Within PET-MAD-S 1.6+D3(BJ) (machine-learned potential), orthorhombic O₈Si₃Zr (space group Fmm2) (-2% [001] uniaxial strain) is found to have an E_strain of 1.447 meV/atom and a uniaxial stress (+ tensile, − compressive) of -1.130 GPa.